formula	space group	theory	result
ScNiP(210)	Pnma	PET-MAD	adsorption energy of intact CH4 from a machine-learned potential, with geometries optimized by the same potential -0.34 eV; machine-learned force field (MLFF) energy of side-by-side CH4 dissociation products at MLFF-optimized geometries 0.15 eV
Hf2Pb2S	P-3m1	DFT-r2SCAN	net magnetization 0.00 Bohr magnetons per atom